First-principles data

TaPdPtNi (P4/nmm, No. 129) (superlattice period 1 + 1) was studied in DFT (PBEsol), where its formation enthalpy equals -0.6 eV per atom.
Sc8FeRuCo2 (P422, No. 89) (superlattice period 1 + 1) was studied in OFR2, where its density of electronic states g(E) within roughly 0.4 eV on either side of the Fermi level equals 1.041 states/eV per atom.
Within MS1, Zr2Cu2SnSiP2 (P-4m2) (remark: doubtful: it includes the strain energy of another functional's geometry) is found to have a formation enthalpy of -0.6 eV per atom.
Pd4NiCu3 (P4/mmm, No. 123) was studied in SevenNet-0 (machine-learned potential) (remark: doubtful: it relaxed to a cell whose proportions differ from the given one's by over 8%), where its elastic stiffness c11 equals 235.4 GPa, its elastic stiffness c12 equals 84.81 GPa, its elastic stiffness c13 equals 160.6 GPa, its elastic stiffness c33 equals 190.5 GPa and its elastic stiffness c44 equals 66.22 GPa.
LuScH2Br4 (P-3m1, No. 164) (superlattice period 2 + 2) was studied in HSE06+D3(BJ), where its computed Eg equals 3.7 eV.
Within DFT (PBEsol), B2 MgLi (Pm-3m) is found to have a density of electronic states g(E) within roughly 0.4 eV on either side of the Fermi level of 0.411 states/eV per atom.
BeCu2SiSe2S2 (Amm2, No. 38) (superlattice period 1 + 1) was studied in rMS-RPBEl (remark: doubtful: it includes the strain energy of another functional's geometry), where its formation enthalpy equals -0.3 eV per atom.
CuIrAl4 (Pmmn, No. 59) (superlattice period 2 + 2) was studied in r2SCAN meta-GGA, where its formation enthalpy equals -0.5 eV per atom.